## Cu₅Si₂S₇ in C2
DFT-r2SCAN results
first-neighbor distance r(Si–S): 2.13 angstrom
first-neighbor distance r(Cu–S): 2.26 angstrom

## ordered Ba₀.₅Sr₀.₅In in P4/mmm
DFT-r2SCAN results
first-neighbor distance r(Sr–In): 3.46 angstrom
first-neighbor distance r(Ba–In): 3.76 angstrom

## Cu2Co3O8 in P-1
r2SCAN+U results
first-neighbor distance r(Co–O): 1.82 angstrom
first-neighbor distance r(Cu–O): 1.92 angstrom

## Sc₂Pd₂Ge in C2/c
DFT-r2SCAN results
first-neighbor distance r(Pd–Ge): 2.59 angstrom
first-neighbor distance r(Sc–Pd): 2.74 angstrom

## ordered Ta₀.₅Nb₀.₅W₃ in P4/mmm
DFT-r2SCAN results
first-neighbor distance r(Nb–W): 2.77 angstrom
first-neighbor distance r(Ta–W): 2.77 angstrom
shortest W–W bond length: 2.77 angstrom

## TiPd₈ in I4/mmm
DFT-r2SCAN results
shortest Pd–Pd bond length: 2.71 angstrom
first-neighbor distance r(Ti–Pd): 2.73 angstrom

## Y₃Ni₄In₂ in C2/m
DFT-r2SCAN results
shortest Ni–Ni bond length: 2.40 angstrom
first-neighbor distance r(Ni–In): 2.56 angstrom
first-neighbor distance r(Y–Ni): 2.79 angstrom

## Co₂Pd₂Pt₅ in P1̄
DFT-r2SCAN results
shortest Co–Co bond length: 2.64 angstrom
first-neighbor distance r(Co–Pt): 2.66 angstrom
shortest Pt–Pt bond length: 2.69 angstrom
shortest Pd–Pd bond length: 2.70 angstrom

## C₉H₁₂Br₂CuN₄O₃ in P1̄
r2SCAN+rVV10 results
first-neighbor distance r(O–H): 0.98 angstrom
first-neighbor distance r(N–H): 1.02 angstrom
first-neighbor distance r(C–H): 1.08 angstrom
first-neighbor distance r(C–O): 1.26 angstrom
first-neighbor distance r(C–N): 1.29 angstrom
shortest C–C bond length: 1.37 angstrom

## Zr₄Cr in I4/m
DFT-r2SCAN results
first-neighbor distance r(Zr–Cr): 2.95 angstrom

## Ca2Pd4SnGe3 in P-4m2
DFT-r2SCAN results
first-neighbor distance r(Pd–Ge): 2.45 angstrom
first-neighbor distance r(Pd–Sn): 2.65 angstrom
first-neighbor distance r(Ca–Pd): 3.26 angstrom

## Ti₂AlSi₂ in P4/mbm
DFT-r2SCAN results
shortest Si–Si bond length: 2.36 angstrom
first-neighbor distance r(Al–Si): 2.54 angstrom
first-neighbor distance r(Ti–Si): 2.56 angstrom